DD-RSH-CAM predicts that a H interstitial in Si<sub>2</sub>CN<sub>4</sub> (Aea2, no. 41) (remark: a lower state may be missing; this method missed its lab check) has a highest stable charge of 1 e and a lowest stable charge of -1 e.
DD-RSH-CAM gives Ir at the In position in cubic InAs (F-43m, no. 216) (remark: a charge may not be stable; this method missed its lab check) a highest stable charge of 2 e.
DD-RSH-CAM gives B on Ge's site in cristobalite-like GeSe2 (I-42d) (remark: a further charge may be stable; this method missed its lab check) a highest stable charge of 1 e and a lowest stable charge of -1 e.
HSE06 predicts that Si at the Ba position in tetragonal TiBaO<sub>3</sub> (remark: the perfect host is probably unstable at 0 K; a further charge may be stable) has a highest stable charge of 2 e and a lowest stable charge of 0.00 e.
r²SCAN with HSE06 band edges gives Bi on Al's site in CuAu-ordered GaAlAs2 (P-4m2) (an ordered alloy) (remark: a further charge may be stable) a highest stable charge of 2 e and a lowest stable charge of 0.00 e.
DD-RSH-CAM predicts that vanadium (V, which isn't a vacancy) on Si's site in GeSi3 (P-4m2) (an ordered alloy, on the 2g site with 2 Si + 2 Ge neighbours at a mean 2.38 Å) (remark: this method missed its lab check) has a highest stable charge of 0.00 e and a lowest stable charge of -1 e.
DD-RSH-CAM predicts that Nb on Si's site in Si2ON2 (Cmc21) (remark: this method missed its lab check) has a highest stable charge of 1 e.
r²SCAN with HSE06 band edges predicts that S on O's site in tetragonal PbTiO3 (P4mm) (on the 1b site with 1 Ti neighbours at a mean 1.76 Å) (remark: a further charge may be stable) has a highest stable charge of 6 e and a lowest stable charge of 0.00 e.
r²SCAN with HSE06 band edges gives Ge at the Al position in ordered In<sub>0.125</sub>Al<sub>0.875</sub>N (Cm, no. 8) (chemically ordered alloy, 4b site, 4 N neighbors, mean bond length 1.89 Å) (remark: a further charge may be stable; this method missed its lab check) a highest stable charge of 1 e and a lowest stable charge of 0.00 e.
DD-RSH-CAM gives As at the O position in alpha-TeO<sub>2</sub> (P4<sub>1</sub>2<sub>1</sub>2, no. 92) (remark: a further charge may be stable; this method missed its lab check) a highest stable charge of 3 e and a lowest stable charge of -1 e.
r²SCAN+rVV10 with HSE06 band edges gives a F interstitial in wurtzite CdS (P6<sub>3</sub>mc, no. 186) (remark: a lower state may be missing) a highest stable charge of 1 e and a lowest stable charge of -1 e.
r²SCAN with HSE06 band edges predicts that interstitial Zn in rutile SnO2 (P42/mnm) (remark: a further charge may be stable; a lower state may be missing) has a highest stable charge of 2 e and a lowest stable charge of 0.00 e.
HSE06 gives W at the Ga position in cubic GaSb a highest stable charge of 1 e.
DD-RSH-CAM gives Zr at the Ge position in alpha-GeSe (Pnma, no. 62) (remark: a further charge may be stable) a highest stable charge of 2 e and a lowest stable charge of 0.00 e.
dielectric-dependent range-separated hybrid r²SCAN gives substitutional Zr on the S site in freestanding 1T-ZrS<sub>2</sub> monolayer (remark: a further charge may be stable; a charge is only barely stable) a highest stable charge of 2 e and a lowest stable charge of -2 e.
HSE06 predicts that Y at the Mo position in 3R-MoS<sub>2</sub> (R3m, no. 160) (remark: not checked against measurements) has a highest stable charge of 0.00 e.
r²SCAN+rVV10 with HSE06 band edges gives interstitial Zn in monoclinic As2Se3 (P21/c) (remark: a further charge may be stable; a lower state may be missing) a highest stable charge of 2 e and a lowest stable charge of 0.00 e.
HSE06 gives Ti at the Mg position in B1 MgO (remark: this method missed its lab check) a highest stable charge of 2 e and a lowest stable charge of 0.00 e.
r²SCAN with HSE06 band edges predicts that Be at the Hf position in ferroelectric orthorhombic HfO<sub>2</sub> (remark: a further charge may be stable) has a highest stable charge of 0.00 e and a lowest stable charge of -2 e.
HSE06 predicts that Cd at the W position in 2H-WSe<sub>2</sub> has a highest stable charge of 0.00 e and a lowest stable charge of -2 e.
HSE06 predicts that Al on a lattice site in cubic diamond (C) (remark: not checked against measurements) has a highest stable charge of 1 e and a lowest stable charge of -1 e.
DD-RSH-CAM predicts that Zr on a lattice site in diamond cubic Si (remark: a charge may not be stable) has a highest stable charge of 2 e.
DD-RSH-CAM predicts that Ge on Al's site in In3AlAs4 (P-43m) (an ordered alloy) (remark: this method missed its lab check) has a highest stable charge of 1 e and a lowest stable charge of 0.00 e.
r²SCAN+rVV10 with HSE06 band edges predicts that Cl on Se's site in Ge4Se3S (P-1) (an ordered alloy, on the 2i site with 3 Ge neighbours at a mean 2.56 Å) (remark: this method missed its lab check) has a highest stable charge of 1 e and a lowest stable charge of -1 e.